First-principles data

[r²SCAN] amorphous InGaZnO4 (a-InGaZnO4), In atom (bonded to 5 O; 2.55 Å from the defect) at interstitial H (charge +1; as a hydroxyl; nearest metals Ga at 2.3 Å, Zn at 2.5 Å, Zn at 2.5 Å, In at 2.6 Å and Zn at 2.7 Å) (remark: not checked against measurements; a learned potential made the glass; without the cell's charged background, about 0.2 eV higher per unit of positive charge; with the core hole its sign may differ): In 1s BE shift (initial state only) vs. mean In BE of the defect-free film = 0.32 eV, In 1s binding energy shift without final-state effects, relative to the same atom in the absence of the defect = 0.21 eV
[r²SCAN] amorphous In2O3 (a-In2O3), In atom (bonded to 5 O; 2.61 Å from the defect) at an O vacancy (charge +2; the missing O was bonded to 3 In; nearest metals In at 2.2 Å, In at 2.4 Å, In at 2.6 Å, In at 3.2 Å and In at 3.6 Å) (remark: not checked against measurements; a learned potential made the glass; without the cell's charged background, about 0.2 eV higher per unit of positive charge; with the core hole its sign may differ): In 1s BE shift (initial state only) vs. mean In BE of the defect-free film = 0.10 eV, In 1s binding energy shift without final-state effects, relative to the same atom in the absence of the defect = 0.44 eV
[r²SCAN] In-Ga-Zn oxide (amorphous, 10:1:1 metal atomic ratio), In atom (bonded to 5 O; 3.96 Å from the defect) at interstitial H (charge -1; as H on metal; nearest metals Zn at 1.8 Å, In at 2.0 Å, In at 2.1 Å, Zn at 3.2 Å and In at 3.3 Å) (remark: not checked against measurements; a learned potential made the glass; usually not the lowest form at this charge; without the cell's charged background, about 0.2 eV higher per unit of positive charge; with the core hole its sign may differ): In 1s BE shift (initial state only) vs. mean In BE of the defect-free film = -0.13 eV, In 1s binding energy shift without final-state effects, relative to the same atom in the absence of the defect = -0.05 eV
[r²SCAN] amorphous In-Ga oxide (In:Ga = 1:1), In atom (bonded to 5 O; 2.71 Å from the defect) at interstitial H (charge -1; as H on metal; nearest metals In at 1.9 Å, In at 2.3 Å, In at 2.7 Å, In at 3.2 Å and Ga at 3.4 Å) (remark: not checked against measurements; a learned potential made the glass; usually not the lowest form at this charge; without the cell's charged background, about 0.2 eV higher per unit of positive charge; with the core hole its sign may differ): In 1s BE shift (initial state only) vs. mean In BE of the defect-free film = -0.31 eV, In 1s binding energy shift without final-state effects, relative to the same atom in the absence of the defect = 0.02 eV
[r²SCAN] In-Ga-Zn oxide (amorphous, 4:2:3 metal atomic ratio), In atom (neighbours O at 2.11, 2.11, 2.20, 2.21 and 2.53 Å; H at 1.79 Å; nearest metal Ga at 3.32 Å; 1.79 Å from the defect) at an O vacancy holding one H (charge -1; as H on metal; the missing O was bonded to 3 In; nearest metals In at 1.7 Å, In at 2.1 Å, In at 2.3 Å, Ga at 3.0 Å and Zn at 3.1 Å) (remark: not checked against measurements; a learned potential made the glass; it may ionize in a larger cell; metals trap two of the electrons, and in HSE06 such forms are almost never as stable as charge +1; without the cell's charged background, about 0.2 eV higher per unit of positive charge; with the core hole its sign may differ): In 1s BE shift (initial state only) vs. mean In BE of the defect-free film = 0.15 eV, In 1s binding energy shift without final-state effects, relative to the same atom in the absence of the defect = 0.24 eV
[r²SCAN] amorphous In-Ga-Zn oxide (In:Ga:Zn = 3:1:1), In atom (bonded to 5 O; to 6 O without the defect; 2.59 Å from the defect) at an O vacancy (charge 0; the missing O was bonded to 4 In; nearest metals In at 1.9 Å, In at 2.0 Å, In at 2.6 Å, In at 2.6 Å and In at 3.6 Å) (remark: not checked against measurements; a learned potential made the glass; with the core hole its sign may differ): In 1s BE shift (initial state only) vs. mean In BE of the defect-free film = 0.60 eV, In 1s binding energy shift without final-state effects, relative to the same atom in the absence of the defect = 0.15 eV
[r²SCAN] In-Ga-Zn oxide (amorphous, 4:1:1 metal atomic ratio), In atom (bonded to 5 O; 2.47 Å from the defect) at interstitial H (charge +1; as a hydroxyl; nearest metals Zn at 2.4 Å, In at 2.5 Å, In at 2.6 Å, In at 2.7 Å and In at 2.7 Å) (remark: not checked against measurements; a learned potential made the glass; without the cell's charged background, about 0.2 eV higher per unit of positive charge; with the core hole its sign may differ): In 1s BE shift (initial state only) vs. mean In BE of the defect-free film = 0.77 eV, In 1s binding energy shift without final-state effects, relative to the same atom in the absence of the defect = 0.14 eV
[r²SCAN] In-Ga-Zn oxide (amorphous, 2:1:2 metal atomic ratio), In atom (with a share of the trapped electrons; neighbours O at 2.15, 2.19, 2.19 and 2.19 Å; nearest metal Zn at 2.76 Å; 1.76 Å from the defect) at an O vacancy (charge 0; the missing O was bonded to 1 In, 1 Ga and 1 Zn; nearest metals Zn at 1.7 Å, In at 1.8 Å, Ga at 2.4 Å, Zn at 2.9 Å and In at 3.2 Å) (remark: not checked against measurements; a learned potential made the glass; with the core hole its sign may differ): In 1s BE shift (initial state only) vs. mean In BE of the defect-free film = 0.00 eV, In 1s binding energy shift without final-state effects, relative to the same atom in the absence of the defect = 0.46 eV
[r²SCAN] amorphous InGaO_x (In/Ga = 2/1), In atom (bonded to 6 O; 3.49 Å from the defect) at an O vacancy holding two H (charge 0; as two H on metals; the missing O was bonded to 4 In; nearest metals In at 2.1 Å, In at 2.2 Å, In at 2.6 Å, In at 2.6 Å and In at 3.5 Å) (remark: not checked against measurements; a learned potential made the glass; with the core hole its sign may differ): In 1s BE shift (initial state only) vs. mean In BE of the defect-free film = -0.35 eV, In 1s binding energy shift without final-state effects, relative to the same atom in the absence of the defect = -0.08 eV
[r²SCAN] In-Ga-Zn oxide (amorphous, 5:1:3 metal atomic ratio), In atom (with a share of the trapped electrons; neighbours O at 2.11, 2.16, 2.20 and 2.42 Å; nearest metal In at 2.92 Å; 1.77 Å from the defect) at an O vacancy (charge 0; the missing O was bonded to 3 In and 1 Zn; nearest metals In at 1.7 Å, In at 1.8 Å, In at 2.7 Å, Zn at 2.7 Å and In at 3.6 Å) (remark: not checked against measurements; a learned potential made the glass; with the core hole its sign may differ): In 1s BE shift (initial state only) vs. mean In BE of the defect-free film = 0.35 eV, In 1s binding energy shift without final-state effects, relative to the same atom in the absence of the defect = 0.24 eV
[r²SCAN] In-Ga-Zn oxide (amorphous, 5:1:6 metal atomic ratio), In atom (bonded to 5 O; 3.95 Å from the defect) at an O vacancy holding one H (charge +1; as H on metal; the missing O was bonded to 2 In and 2 Zn; nearest metals Zn at 2.0 Å, In at 2.3 Å, Zn at 2.4 Å, In at 2.5 Å and Zn at 2.9 Å) (remark: not checked against measurements; a learned potential made the glass; without the cell's charged background, about 0.2 eV higher per unit of positive charge; with the core hole its sign may differ): In 1s BE shift (initial state only) vs. mean In BE of the defect-free film = -0.32 eV, In 1s binding energy shift without final-state effects, relative to the same atom in the absence of the defect = 0.05 eV
[r²SCAN] In-Ga-Zn oxide (amorphous, 3:1:2 metal atomic ratio), In atom (bonded to 6 O; 2.61 Å from the defect) at an O vacancy holding one H (charge +1; as H on metal; the missing O was bonded to 3 In and 1 Zn; nearest metals Zn at 1.7 Å, In at 2.2 Å, In at 2.5 Å, In at 2.6 Å and In at 3.4 Å) (remark: not checked against measurements; a learned potential made the glass; includes a lasting rearrangement of the glass; without the cell's charged background, about 0.2 eV higher per unit of positive charge; with the core hole its sign may differ): In 1s BE shift (initial state only) vs. mean In BE of the defect-free film = 0.01 eV, In 1s binding energy shift without final-state effects, relative to the same atom in the absence of the defect = -0.01 eV
[r²SCAN] amorphous In-Ga-Zn oxide (In:Ga:Zn = 2:1:1), In atom (bonded to 5 O and 1 H; to 6 O without the defect; 2.03 Å from the defect) at an O vacancy holding one H (charge -1; as H on metal; the missing O was bonded to 1 In and 2 Ga; nearest metals Ga at 1.8 Å, In at 2.1 Å, Ga at 2.7 Å, In at 3.2 Å and Zn at 3.3 Å) (remark: not checked against measurements; a learned potential made the glass; it may ionize in a larger cell; metals trap two of the electrons, and in HSE06 such forms are almost never as stable as charge +1; includes a lasting rearrangement of the glass; without the cell's charged background, about 0.2 eV higher per unit of positive charge; with the core hole its sign may differ): In 1s BE shift (initial state only) vs. mean In BE of the defect-free film = 0.60 eV, In 1s binding energy shift without final-state effects, relative to the same atom in the absence of the defect = 0.55 eV
[r²SCAN] amorphous InZnO_x (In/Zn = 1/1), In atom (bonded to 5 O; 3.86 Å from the defect) at interstitial H (charge -1; as a hydroxyl; nearest metals In at 2.7 Å, In at 2.7 Å, In at 2.9 Å, In at 3.1 Å and Zn at 3.1 Å) (remark: not checked against measurements; a learned potential made the glass; it may ionize in a larger cell; metals trap two of the electrons, and in HSE06 such forms are almost never as stable as charge +1; includes a lasting rearrangement of the glass; without the cell's charged background, about 0.2 eV higher per unit of positive charge; with the core hole its sign may differ): In 1s BE shift (initial state only) vs. mean In BE of the defect-free film = 0.18 eV, In 1s binding energy shift without final-state effects, relative to the same atom in the absence of the defect = 0.03 eV
[r²SCAN] In-Ga-Zn oxide (amorphous, 2:2:1 metal atomic ratio), In atom (bonded to 6 O; 3.88 Å from the defect) at interstitial H (charge +1; as a hydroxyl; nearest metals In at 2.3 Å, Ga at 2.6 Å, In at 2.6 Å, In at 2.7 Å and Ga at 2.9 Å) (remark: not checked against measurements; a learned potential made the glass; without the cell's charged background, about 0.2 eV higher per unit of positive charge; with the core hole its sign may differ): In 1s BE shift (initial state only) vs. mean In BE of the defect-free film = -0.30 eV, In 1s binding energy shift without final-state effects, relative to the same atom in the absence of the defect = 0.06 eV
[r²SCAN] amorphous In-Zn oxide (In:Zn = 1:2), In atom (bonded to 5 O; 2.72 Å from the defect) at an O vacancy holding one H (charge +1; as H on metal; the missing O was bonded to 3 In and 1 Zn; nearest metals Zn at 2.1 Å, In at 2.1 Å, In at 2.6 Å, In at 3.1 Å and In at 3.2 Å) (remark: not checked against measurements; a learned potential made the glass; without the cell's charged background, about 0.2 eV higher per unit of positive charge; with the core hole its sign may differ): In 1s BE shift (initial state only) vs. mean In BE of the defect-free film = 0.09 eV, In 1s binding energy shift without final-state effects, relative to the same atom in the absence of the defect = 0.08 eV
[r²SCAN] In-Ga-Zn oxide (amorphous, 1:2:1 metal atomic ratio), In atom (bonded to 6 O; 3.66 Å from the defect) at an O vacancy (charge 0; the missing O was bonded to 1 Ga and 3 Zn; nearest metals Zn at 1.5 Å, Zn at 1.6 Å, Zn at 1.6 Å, Ga at 2.7 Å and In at 3.5 Å) (remark: not checked against measurements; a learned potential made the glass; with the core hole its sign may differ): In 1s BE shift (initial state only) vs. mean In BE of the defect-free film = -0.20 eV, In 1s binding energy shift without final-state effects, relative to the same atom in the absence of the defect = -0.07 eV
[r²SCAN] In-Ga-Zn oxide (amorphous, 1:3:2 metal atomic ratio), In atom (bonded to 5 O; 3.75 Å from the defect) at interstitial H (charge +1; as a hydroxyl; nearest metals Ga at 2.5 Å, Zn at 2.7 Å, In at 2.8 Å, Ga at 3.4 Å and Ga at 3.4 Å) (remark: not checked against measurements; a learned potential made the glass; without the cell's charged background, about 0.2 eV higher per unit of positive charge; with the core hole its sign may differ): In 1s BE shift (initial state only) vs. mean In BE of the defect-free film = 0.19 eV, In 1s binding energy shift without final-state effects, relative to the same atom in the absence of the defect = -0.04 eV